Simulation summary

We ran HSE06 (partly with r²SCAN force constants) + T-matrix and Boltzmann transport on the Ir<sub>Ge</sub> defect in zincblende GeSi (ordered host, 1×10²⁰ defects per cm³ in charge state 0, spin 2S = 1) (remark: the same calculation in r2SCAN missed its lab check; leaves out scattering by the defect's spin or reorientation; from a small supercell, whose images affect the defect strongly; the real, disordered material conducts heat much less well) and found that its average phonon-defect scattering rate at 0.5 THz is 0.25 ns⁻¹, its average phonon-defect scattering rate at 1 THz is 8.7 ns⁻¹, its average phonon-defect scattering rate at 1.5 THz is 410 ns⁻¹, its average phonon-defect scattering rate at 2 THz is 110 ns⁻¹, its average phonon-defect scattering rate at 3 THz is 84 ns⁻¹ and its average phonon-defect scattering rate at 4 THz is 71 ns⁻¹.
When the one-electron reduction of [TiCl<sub>3</sub>(OH)(H<sub>2</sub>O)<sub>2</sub>] to [TiCl<sub>3</sub>(H<sub>2</sub>O)<sub>3</sub>] in water with uptake of one H⁺ is calculated with PBE0-D3(BJ)/SMD//B3LYP-D4 with 12 explicit outer waters (remark: the method's mean absolute error on like measurements is 0.19 V), the standard reduction potential vs. SHE is 0.20 V.
We ran rev-vdW-DF2 on Ir(CH<sub>2</sub>CHCH<sub>2</sub>)<sub>3</sub>(ads) → Ir(CH<sub>2</sub>CHCH<sub>2</sub>)<sub>2</sub>(CH<sub>2</sub>CHCH)(ads) + H(ads) on Ir(211) at a H precoverage of 5.5 nm⁻² (periodic surface cell of 1.82 square nanometres) (remark: this method missed its lab check on clean surfaces' barriers; the barrier may be too high, as the path starts above the reactants' lowest state) and found that its transition-state energy relative to the adsorbed reactant is 0.60 eV and its TS energy shift, covered minus clean surface, gas-referenced is 2.34 eV.
We ran r²SCAN ΔSCF on r²SCAN+rVV10 geometries on an F atom (bonded to B) of intact adsorbed BF3 on bare, unpassivated (001) surface of the monoclinic polymorph of HfO<sub>2</sub> (surface concentration Γ = 0.95 nm⁻²) (remark: not checked against measurements; the surface is metastable, as it has a lower form; partly dissociated, with a bond stretched by over 18%; at best metastable, as a reacted form is lower; a bond of the surface opens) and found that its F 1s XPS chemical shift referenced to the F atom bonded to B in the free BF<sub>3</sub> molecule is -2.76 eV, its F 1s CLS in the initial-state approximation, relative to F bonded to B in isolated BF<sub>3</sub> molecules is -1.26 eV and its final-state term of ΔBE(F 1s) vs. gas-phase BF<sub>3</sub> (reference F bonded to B) is -1.50 eV.
We ran r²SCAN+rVV10 on wurtzite ZnS doped with 4.17% Ca on the cation sites (zero pressure, single Zn<sub>46</sub>Ca<sub>2</sub>S<sub>48</sub> SQS realization, uniform (no nucleation or domain walls) switching through the layered hexagonal structure) (remark: this method missed its lab check; real films switch at far lower fields) and found that its intrinsic coercive field from max. dE/dP along the path, forward switching is 30.6 MV/cm and its intrinsic E<sub>c</sub> from the steepest slope of the path (backward) is 30.5 MV/cm.
We ran rev-vdW-DF2 on the band of the C-N stretch of NH bonded to C and Si (mixed with the rock of CH3 bonded to C; Si-N stretch of NH bonded to C and Si; one mode per cell) at the reacting site before the step O-SiH2(NHtBu)* + H2O → O-SiH2(OH)* + tBuNH2 (earlier: SiH2(NHtBu)2 binds at O-H and loses NHtBu as tBuNH2) on amorphous InGaZnO<sub>4</sub> with 6.9 OH/nm² (slab model with a cell area of 1.2 nm²) (remark: such values missed their lab check in r2SCAN+rVV10; one small patch, and a learned potential made the glass) and found that its harmonic wavenumber is 977 cm-1.
We ran rev-vdW-DF2 on solid Re(C8H7)(CO)3 (C8H7 has SMILES C1=Cc2ccc[c-]2C1) (molecular crystal, sp. gr. P-1, Z(primitive) = 2) and found that its d<sub>avg</sub>(Re–C) is 2.175 Å, its shortest intermolecular H···H distance is 2.15 Å, its closest intermolecular O···H contact is 2.47 Å, its closest intermolecular C···H contact is 2.75 Å and its closest intermolecular Re···O contact is 4.12 Å.
We ran r2SCAN on the Ni-Cl pair (Ni on Cu's site and Cl on Cu's site) in Cu (space group Fm-3m) (108-site supercell, 4.41 Å apart, on lattice sites 4.37 Å apart, sharing 2 host neighbours) and found that its change in relaxation volume upon pair formation is 0.0 Å³, its greatest distance moved by a host atom is 0.10 Å, its Ni Bader charge is -0.06 e, its d<sub>min</sub>(Ni-Cu) is 2.48 Å, its off-centre shift of nickel relative to its lattice site is 0.01 Å and its Cl Bader charge is -0.61 e.
We ran r²SCAN on r²SCAN+rVV10 geometries on the reaction Si-N + HCl → Si-Cl + H-N of one molecule with one Si-N bond in Hf<sub>2</sub>Si<sub>2</sub>O<sub>5</sub>N<sub>2</sub> in the amorphous state (for a single 1.75 Å bond selected for its low transition-state energy, attacked Si coordinated by 2 O and 2 N, leaving N by 3 Si at 110° and 120° to that bond) (remark: barely checked against measurements; a learned potential made the glass; other bonds change too; probably about 0.2 eV too low, to judge by coupled cluster on molecules; the search is unsure in glasses with a metal; includes the molecule's move from another atom, where it may react more easily; the attacked bond doesn't fully break; a higher saddle may lie on the way) and found that its activation energy E<sub>a</sub> from the lowest-energy pre-reaction state at the bond is 0.51 eV.
We ran HSE06 on r²SCAN geometries on an O atom (bonded to 3 In and 1 Zn at 2.03 to 2.39 Å) in amorphous oxide of In and Zn in the atomic ratio 5:1 (pristine structure from quench run 4) (remark: such values missed their lab check; a learned potential made the glass) and found that its nuclear quadrupole coupling constant C_Q of ¹⁷O is 4.71 MHz.
When the reaction H2O(g) → OH* + H* (dissociative adsorption; OH goes to the Al atom and H to the Sb atom) at two bonded surface atoms (bare Al and bare Sb) on adsorbate-free AlSb(110) (1.61 nm² simulation cell) is calculated with transition-state theory on ωB97M-V//r²SCAN+rVV10 (remark: r2SCAN+rVV10 missed its lab check on barriers), the log10 of the reaction rate per free site in s⁻¹ from the gas at 1 Torr and 400 °C is 2.4, the log10 of the reaction rate per free site in s⁻¹ from the gas at 1 Torr and 550 °C is 2.5, the log10 of the reaction rate per free site in s⁻¹ from the gas at 1 Torr and 700 °C is 2.6, the log10 of the surface reaction rate constant in s⁻¹, starting from the adsorbed state, at 400 °C is 4.4, the log10 of the surface reaction rate constant in s⁻¹, starting from the adsorbed state, at 550 °C is 6.0 and the log10 of the surface reaction rate constant in s⁻¹, starting from the adsorbed state, at 700 °C is 7.1.
We ran r2SCAN on Au migration by the vacancy mechanism in RuSi (space group Pm-3m) (on Si's site, paired with a vacancy of Si) and found that its Bader charge of Au in the lowest-energy configuration is -0.44 e, its local magnetic moment on Au in the most stable configuration is 0 μ_B, its ΔV<sub>rel</sub> (ground state) is 1.7 Å³, its shortest Au-Ru distance in the lowest-energy state is 2.60 Å and its shortest Au-Si distance in the lowest-energy state is 2.91 Å.
When B on Si's site next to P on Si's site in Si2N2O (space group Cmc21) (charge +1, spin 1/2, about C1 symmetry, nucleus: Si with 1 O at 1.60 Å and 3 N at 1.70 to 1.81 Å, 1.81 Å from the atom with the most spin) is calculated with DD-PBE0 on HSE06 geometries (remark: not fully relaxed; the isotropic part lacks core polarization), the isotropic hyperfine constant a(²⁹Si) is 28.8 MHz and the ²⁹Si anisotropic hyperfine parameter b (with A∥ = a + 2b) is 0.37 MHz.
When the reaction MoHCp(CO)3* → MoH(CO)3* + (Cp)* on Mo(110) precovered with 1.7 (Cp) per nm² (periodic surface cell of 1.75 square nanometres) is calculated with harmonic transition-state theory on r²SCAN+rVV10//rev-vdW-DF2 (remark: the same calculation in rev-vdW-DF2 missed its lab check on clean surfaces' barriers; only an estimate, as no saddle converged; may be too fast, as any rise to the separated fragments isn't counted), the log₁₀ of the reaction probability per gas-surface collision at 300 °C, without blocking by the layer is 0.0.
When an O atom (bonded to 3 Hf at 2.00 to 2.20 Å; 1.1 Å from the defect's centre; 3.4 Å into the amorphous HfO2 from the interface) at an O vacancy (charge +2; 4.2 Å into the amorphous HfO2 from the interface) in a stack of single-layer WSe<sub>2</sub> with an amorphous HfO<sub>2</sub> overlayer is calculated with PBEsol ΔSCF on HSE06+D3(BJ) geometries (remark: atoms' shifts narrowly missed their lab check; one small model of the interface; atoms move off their sites), the defect-induced shift in the O 1s binding energy of the same atom is 1.40 eV, the O 1s core-level shift in the initial-state approximation, with respect to the same atom in the absence of the defect is 1.30 eV and the final-state term of ΔE<sub>B</sub>(O 1s) relative to the same atom in the defect-free model is 0.10 eV.
When the transition state of the gas-phase protolysis NiCl2 + HN(CH3)2 → Ni(N(CH3)2)Cl + HCl (on the triplet surface) is calculated with ωB97X-D3(BJ), the breaking nickel–chlorine bond distance is 2.55 Å, the breaking-bond Ni-Cl MBO is 0.32, the breaking hydrogen–nitrogen bond distance is 1.76 Å, the breaking-bond H-N MBO is 0.11, the bond-forming Ni···N distance is 1.83 Å and the Mayer bond order of the forming Ni-N bond is 0.91.